Computed values

1. Nb13 Ti3 (space group Amm2): r²SCAN unit cell dimension a 6.593 Å, cell parameter along the b axis 9.289 Å, c lattice constant 9.329 Å
2. Co3 Fe4 Pd1 (space group I4/mmm): GGA-PBEsol unit cell dimension a 3.829 Å, c lattice constant 12.64 Å, mass per unit volume 9.082 g/cm^3, mean nearest-neighbor separation 2.442 Å, minimum distance between any two atoms 2.407 Å
3. Ge2Sn2STe3 (space group P4mm): r²SCAN unit cell dimension a 4.287 Å, c lattice constant 12.31 Å, mass per unit volume 5.856 g/cm^3, mean nearest-neighbor separation 2.775 Å, mean nearest-neighbour (NN) distance of sulfur for a coordination number of 6 3.035 Å
4. Al12 Ga1 Zn3 (space group P4/mmm): r²SCAN unit cell dimension a 3.974 Å, c lattice constant 15.93 Å
5. Ga2 In2 N1 Sb3 (space group C2), carbon atom occupying a nitrogen lattice site (C_N), site fraction 1/4: r²SCAN unit cell dimension a 12.97 Å, cell parameter along the b axis 5.990 Å, c lattice constant 5.978 Å, average distance from the impurity site to the 2 nearest atoms 1.980 Å, change in average atomic volume 0.309 %
6. Al3 Ge2 La1 (space group P6₃/mmc), silicon atom occupying an aluminum lattice site (Si_Al) (7-fold site), site fraction 1/18: r²SCAN unit cell dimension a 4.566 Å, c lattice constant 13.31 Å, average distance from the impurity site to the 7 nearest atoms 2.741 Å, change in average atomic volume -0.247 %
7. MnCo3Ga4 (space group P4/mmm), Ir substituting for Co (8-fold site), 1 in 12: r²SCAN (remark: doubtful: the cells may be in different spin or electronic states, so their differences needn't come from the stated change) unit cell dimension a 2.869 Å, c lattice constant 12.05 Å, change in average atomic volume 1.680 %
8. Al2 Ba1 La1 O6 (space group P4/mmm): r²SCAN unit cell dimension a 3.857 Å, c lattice constant 7.658 Å, mass per unit volume 6.213 g/cm^3, mean nearest-neighbor separation 2.071 Å, mean nearest-neighbour (NN) distance of barium for a coordination number of 12 2.779 Å
9. beta-LiPb: r²SCAN unit cell dimension a 3.541 Å [experiment: a = 3.52 Å (CsCl type)]
10. Mg3Cd2ZnSe6 (space group P3m1), Cl substituting for Se (next to 1 Mg and 3 Zn), 1 in 24: r²SCAN unit cell dimension a 4.250 Å, c lattice constant 20.60 Å, average distance from the impurity site to the 4 nearest atoms 2.715 Å, change in average atomic volume 1.109 %
11. Ti3Ru2Cu (space group P4/mmm), Au substituting for Cu, 1 in 4: r²SCAN unit cell dimension a 3.074 Å, c lattice constant 9.265 Å, average distance from the impurity site to the 8 nearest atoms 2.734 Å, change in average atomic volume 1.621 %
12. Mo1 Se8 Ta1 W2 (space group Cm): r²SCAN+D3(BJ) unit cell dimension a 26.52 Å, cell parameter along the b axis 3.341 Å, c lattice constant 5.784 Å